{"compound": "LaLuSi2O7", "space_group": "C2", "system": "+2.25% shear strain between [100] and [010]", "method": "DFT (PBE)", "electron band mass [m_0]": 0.55}
{"compound": "Pb2CdSe3", "space_group": "P-3m1", "method": "DFT (PBEsol)", "electron band mass [m_0]": 0.22}
{"compound": "PbZnSSe", "space_group": "P3m1", "system": "at 4 GPa", "method": "WC", "electron band mass [m_0]": 0.62}
{"compound": "monoclinic Pb₆S₅Se", "space_group": "C2/m", "system": "+0.75% isotropic strain within the (010) plane", "method": "GLLB-SC", "electron band mass [m_0]": 0.20}
{"compound": "rhombohedral Li₃STe₃V", "space_group": "R3m", "method": "DFT (PBEsol)", "electron band mass [m_0]": 1.68}
{"compound": "cubic aluminum arsenide", "method": "DFT (PBE)", "electron band mass [m_0]": 0.32, "observed": "electron mass = 0.35 m_e (density-of-states, approximate)"}
{"compound": "Ta2O5", "space_group": "Cmmm", "system": "+1.6% biaxial strain in the (001) plane, other dimensions held", "method": "SCAN", "remark": "doubtful", "electron band mass [m_0]": 0.42}
{"compound": "Bi2SbAsSe3Te3", "system": "sheet, -1% biaxial strain in its plane", "method": "DFT (PBEsol)", "electron band mass [m_0]": 0.10}
{"compound": "LiMnPO4", "space_group": "Pnma", "system": "-3% uniaxial strain along [001]", "method": "DFT (PBEsol)", "remark": "not the ground state", "electron band mass [m_0]": 2.39}
{"compound": "monoclinic CdMg₂O₈Zn₅", "space_group": "Cm", "system": "(001)-plane biaxial strain: +1%, cell clamped out of plane", "method": "DFT (LDA)", "electron band mass [m_0]": 0.20}
{"compound": "LaLuO3", "space_group": "Pnma", "method": "DFT (PBEsol)", "electron band mass [m_0]": 1.89}
{"compound": "NaSr2AsI2", "space_group": "P-6m2", "method": "rSCAN", "electron band mass [m_0]": 0.25}
{"compound": "monoclinic NbO₅Ta", "space_group": "P2/m", "system": "-0.5% isotropic strain within the (100) plane", "method": "DFT (PBEsol)", "remark": "doubtful", "electron band mass [m_0]": 0.66}
{"compound": "Sc2AlGaO6", "space_group": "R3", "system": "+3.6% biaxial strain in the (0001) plane", "method": "DFT (PBEsol)", "electron band mass [m_0]": 0.57}
{"compound": "monoclinic Se₅Te₃W₄", "space_group": "Cm", "system": "+1.6% isotropic strain within the (100) plane", "method": "rev-vdW-DF2", "remark": "doubtful", "electron band mass [m_0]": 0.50}
{"compound": "CdAlGaS4", "space_group": "I-4", "system": "-1% biaxial strain in the (110) plane", "method": "DFT (PBE)", "electron band mass [m_0]": 0.25}